Computed values

HSE06 run on interstitial O near the interface of Al2O3 on cation-terminated In0.5Ga0.5As(001), 0.7 Å into the In0.5Ga0.5As from interface 2, the lower cation-terminated (001) face of In0.5Ga0.5As against Al2O3, bonded to 1 As + 1 In at charge +2, bonded to 1 Al + 1 Ga + 1 In at charge -2 (remark: one site in one model; one charge is only metastable; this method missed its lab check) finished: transition level above valence band of In0.5Ga0.5As (+2/+1) = -0.54 eV, transition level below conduction band of In0.5Ga0.5As (+2/+1) = 1.06 eV, transition level above valence band of amorphous Al2O3 (+2/+1) = 1.39 eV, transition level below conduction band of amorphous Al2O3 (+2/+1) = 4.05 eV, transition level above valence band of In0.5Ga0.5As (+1/0) = -0.45 eV, transition level below conduction band of In0.5Ga0.5As (+1/0) = 0.97 eV
r2SCAN run on a-In-Ga-Zn-O (In:Ga:Zn = 1:2:1) containing an F_i defect, charge state -1, fluoride ion, bond lengths F–Ga 1.87 Å and F–In 2.18 Å (remark: a learned potential made the glass) finished: highest harmonic wavenumber of the defect's atoms, with the host held = 493 cm-1, Bader charge of that F = -0.79 e
r2SCAN ΔSCF on r2SCAN+rVV10 geometries run on β-Si3N4(0001) slab terminated by 6.0 NH2 and 6.0 NH per square nanometer of surface, O atom (in C4H10O2Sb; bonded to C and Sb; one of 2 alike) of the adsorbed product of the step N-H* + Sb(OEt)3 → N-Sb(OEt)2* + EtOH, θ = 0.67 nm⁻² (remark: not checked against measurements; the product may have lower forms) finished: initial-state part of the O 1s shift (relative to O bonded to C and Sb in gaseous Sb(OEt)3) = -0.64 eV
HSE06 run on monoclinic HfO2, Sc(Hf), charge +1, spin 1, about C1 symmetry, nucleus: Hf with 7 O at 2.04 to 2.24 Å, 2.16 Å from the atom with the most spin (remark: a lower, rearranged state exists; the isotropic part lacks core polarization) finished: principal ¹⁷⁷Hf hyperfine value (smallest in size) = -8.35 MHz, principal ¹⁷⁷Hf hyperfine value (middle in size) = -8.59 MHz, principal ¹⁷⁷Hf hyperfine value (largest in size) = -9.69 MHz
LAK on r2SCAN geometries run on amorphous In-Ga oxide (In:Ga = 3:1), Ga atom (bonded to 4 O at 1.85 to 1.90 Å), defect-free, quenched sample 8 (remark: such values missed their lab check; a learned potential made the glass) finished: quadrupole coupling C_Q of ⁷¹Ga = 21.5 MHz
CCSD(T)//ωB97X-D3(BJ) run on gas-phase electron-impact dissociative ionization ZrCl3(NSi2H6) + e⁻ → ZrCl2(NSi2H6)⁺ (rearranged) + Cl + 2e⁻ (remark: not checked against measurements) finished: thermochemical threshold energy at 0 K = 11.42 eV
PBEsol on r2SCAN+rVV10 geometries run on a shorted capacitor of polar (Pca21) ZrO2 (001) between Ti-ended TiN(111) electrodes, 8 cation planes thick, rock-salt TiN strained to fit the film, abrupt single-domain model, polarization counted from cubic fluorite, with 1/2 O removed and 1/2 F added for each outermost cation at its top interface, polarized away from the top interface (remark: the same calculation in HSE06 missed its lab check; a band edge is near the Fermi level in r2SCAN+rVV10, so carriers may spill into the film; electrons in the film probably pin an interface's barrier) finished: electron barrier (interface that the polarization points away from) = 0.63 eV, electron barrier (interface that the polarization points toward) = 0.25 eV, hole barrier (interface that the polarization points away from) = 3.24 eV, hole barrier (interface that the polarization points toward) = 3.62 eV
rev-vdW-DF2 run on reaction Ru(CH2CHCHCH2)(PhEt)* → Ru(cyclo[C(CHCH3)CHCHCHCHCH])(CH2CHCHCH2)* + H* on Ru(0001) precovered with 7.5 NH per nm², 1.59 nm² cell, PhEt: ethylbenzene (remark: the layer has a lower arrangement that the search missed) finished: magnitude of the transition state's imaginary frequency (rigid slab) = 653 cm-1, net Bader charge on the adsorbate in the transition state = -0.63 e, zero-point correction to the forward barrier = -0.12 eV
HSE06 run on Al on In's site with added F near the interface of amorphous HfO2 on amorphous In2O3, 3.0 Å into the amorphous In2O3 from interface 1 (remark: one site in one model; this method missed its lab check) finished: isotropic O-17 hyperfine coupling of the atom with the most spin (charge state 0) = -73.7 MHz
r2SCAN with half a core hole run on amorphous InGaZnO4 of low density (5.24 g/cm³), O atom (neighbours Ga at 1.84 Å (which has 4 O), In at 2.08 Å (5 O), In at 2.18 Å (5 O)), defect-free, quenched sample 6, 1 eV broadening, energy scale calibrated to ZnO's measured peak (remark: such values missed their lab check; a learned potential made the glass) finished: onset of the O K-edge absorption (where the cross-section reaches 0.25 Mb) = 531.91 eV, centroid of the O K-edge absorption (over 528 to 548 eV) = 538.52 eV, peak energy of the O K-edge absorption (1st of 2 peaks) = 533.8 eV, peak energy of the O K-edge absorption (2nd of 2 peaks) = 536.8 eV
optB86b-vdW on r2SCAN geometries run on Ru2Al3 (I4/mmm, No. 139), vacancy-mediated migration of antimony, begun from Sb on an Ru site and an Ru vacancy, lowest pair configuration with Sb relocated to an Al site (remark: the same calculation in r2SCAN missed its lab check; an upper bound) finished: activation energy of diffusion at a fixed vacancy concentration = 2.86 eV
PBEsol run on Q³ α-cristobalite SiO2(101) surface (4.9 SiOH nm⁻²), band of the Si-O stretch of OH bonded to Hf and Si (one mode per cell) at the reacting site before the step O-Hf(OMe)3* + H2O → O-Hf(OH)(OMe)2* + MeOH (earlier: Hf(OMe)4 monomer binds at O-H and loses OMe as MeOH), slab model with a cell area of 1.6 nm² (remark: not checked against measurements; rough, from few k-points) finished: infrared intensity (per cell, summed over both in-plane directions) = 170 km/mol